Crystal; Symmetry; System; Theory; Remark; Result
Sc8Te; P-62m; neutral Sc vacancy (13-fold site), 27-atom cell; r²SCAN; -; DOS near E_F (about ±0.4 eV) 1.149 states/eV per atom
TaNb2MoSe8; Pmm2; neutral Mo-on-Se antisite (site 4 of 4), 24-atom cell; MS-B86bl; -; DOS near E_F (about ±0.4 eV) 0.467 states/eV per atom
Ta2MoPd; P4/mmm, tetragonal; substitutional W impurity at the Mo site, substituted fraction x = 1/8; MS0; -; DOS near E_F (about ±0.4 eV) 0.781 states/eV per atom
MnCo2In; Fm-3m, cubic; -; HSE06; -; "DOS near E_F (about ±0.4 eV) 0.530 states/eV per atom; spin polarization around the Fermi energy -58.59 %; largest local magnetic moment (spin contribution) 3.808 μ_B"
TaSnS3Se; P3m1, trigonal; -; optB88-vdW; -; DOS near E_F (about ±0.4 eV) 0.307 states/eV per atom
Ti4CoAl3; Cm, monoclinic; substitutional Pt impurity at the Co site, substituted fraction x = 1/5; LDA; -; DOS near E_F (about ±0.4 eV) 0.976 states/eV per atom
Zr2N2Te; P-3m1, trigonal; -; PBEsol; -; DOS near E_F (about ±0.4 eV) 0.137 states/eV per atom
W2MoReS8; Imm2, orthorhombic; neutral Mo self-interstitial, 24-atom supercell; HSE06; doubtful: the cells may differ in a second way, such as a distortion that only some of them made, so their differences needn't come from the stated change; DOS near E_F (about ±0.4 eV) 0.238 states/eV per atom
BaRhIrSn2; P4/nmm, tetragonal; neutral Sn-on-Rh antisite defect, 30-atom supercell; r²SCAN; -; DOS near E_F (about ±0.4 eV) 0.607 states/eV per atom
Y3Rh2AuIn3; P-62m, hexagonal; substitutional Cd impurity at the In site, doped with 5.56% cadmium; r²SCAN+SOC; -; DOS near E_F (about ±0.4 eV) 0.608 states/eV per atom
ZrZnGa2; P4/mmm, tetragonal; neutral Zn monovacancy, 32-atom supercell; HSE06; -; DOS near E_F (about ±0.4 eV) 0.216 states/eV per atom
SrMg6Ga2; P4/mmm; Cd substituting for Mg (site 1 of 3), 1 in 24; PBEsol; -; DOS near E_F (about ±0.4 eV) 0.396 states/eV per atom
SrMg5; P4/mmm, tetragonal; neutral Sr monovacancy, 54-atom supercell; r²SCAN+SOC; -; DOS near E_F (about ±0.4 eV) 0.483 states/eV per atom
HfTi4C5; C2/m, monoclinic; -; LDA; -; DOS near E_F (about ±0.4 eV) 0.165 states/eV per atom
Sr2Rh3Pt; R-3m, rhombohedral; neutral Sr monovacancy, 24-atom supercell; r²SCAN; -; DOS near E_F (about ±0.4 eV) 1.006 states/eV per atom
Mo2Sb3; C2/m, monoclinic; substitutional Cd impurity at the Sb site (site 3 of 3), substituted fraction x = 1/18; PBEsol; doubtful: the average over energy may be far from the value at the Fermi level itself, and can even change the other way; DOS near E_F (about ±0.4 eV) 0.522 states/eV per atom
Ir3B2; Fdd2; neutral He interstitial, 30-atom cell; LDA; -; DOS near E_F (about ±0.4 eV) 0.554 states/eV per atom
Pt2S2SeTe; Cm; Cr substituting for Pt (next to 1 S, 2 Se and 3 Te), 1 in 12; LDA; -; "DOS near E_F (about ±0.4 eV) 0.224 states/eV per atom; spin polarization around the Fermi energy 7.77 %; net spin magnetisation per cell 2.91 μ_B; largest local magnetic moment (spin contribution) 2.804 μ_B"
Nb2Mo2S3Se5; P3m1, trigonal; substitutional Ta impurity at the Nb site (site 2 of 2), substituted fraction x = 1/6; rVV10; -; DOS near E_F (about ±0.4 eV) 0.451 states/eV per atom
Mg2IrCu3; R-3m; neutral B interstitial, 24-atom cell; LDA; -; DOS near E_F (about ±0.4 eV) 0.335 states/eV per atom
ZrSnPt3Se10; P3m1; neutral Pt vacancy (site 2 of 3), 45-atom cell; optB86b-vdW; -; DOS near E_F (about ±0.4 eV) 0.326 states/eV per atom
TiV5Pd2; P-4m2, tetragonal; substitutional Ta impurity at the Ti site, substituted fraction x = 1/4; r²SCAN; -; DOS near E_F (about ±0.4 eV) 1.161 states/eV per atom
2H-NbSe2; P6_3/mmc, hexagonal; substitutional S impurity at the Se site, substituted fraction x = 1/16; GFN1-xTB (tight binding); doubtful: the cells may differ in a second way, such as a distortion that only some of them made, so their differences needn't come from the stated change; DOS near E_F (about ±0.4 eV) 1.116 states/eV per atom
Hf2BTe; R-3m, rhombohedral; neutral Te-on-B antisite defect, 28-atom supercell; r²SCAN+SOC; -; DOS near E_F (about ±0.4 eV) 0.321 states/eV per atom
Hf2Pt3Ni3; P6_3/mmc, hexagonal; -; r²SCAN-L; -; DOS near E_F (about ±0.4 eV) 0.211 states/eV per atom
Sr3Ag2Zn2P4; P-3m1, trigonal; substitutional Te impurity at the P site (3-fold site), substituted fraction x = 1/12; LDA; -; DOS near E_F (about ±0.4 eV) 0.222 states/eV per atom
Ru4TaNb3C6; P1, triclinic; -; PBEsol; -; "DOS near E_F (about ±0.4 eV) 0.401 states/eV per atom; ΔE_mix vs. C2/m Ru2Ta2C3 and C2/m Ru2Nb2C3 -0.570 meV/atom"
FeAl2; Fd-3m, cubic; neutral Fe monovacancy, 24-atom supercell; LDA; -; "DOS near E_F (about ±0.4 eV) 0.700 states/eV per atom; spin polarization around the Fermi energy -7.05 %; net spin magnetisation per cell 1.689 μ_B; largest local magnetic moment (spin contribution) 1.002 μ_B"
LaGa2Al2; I4/mmm; Lu substituting for La, 1 in 9; r²SCAN; -; DOS near E_F (about ±0.4 eV) 0.419 states/eV per atom
Hf2Ta3Mo3C8; P1, triclinic; neutral Ta-on-Hf antisite defect (site 1 of 2), 32-atom supercell; HSEsol; doubtful: the cells may differ in a second way, such as a distortion that only some of them made, so their differences needn't come from the stated change; DOS near E_F (about ±0.4 eV) 0.205 states/eV per atom
Sc4Ir2Au; R-3m, rhombohedral; -; AM05; -; DOS near E_F (about ±0.4 eV) 0.585 states/eV per atom
PtPb3Bi; P4_2/mnm, tetragonal; substitutional In impurity at the Bi site, substituted fraction x = 1/8; r²SCAN; -; DOS near E_F (about ±0.4 eV) 0.402 states/eV per atom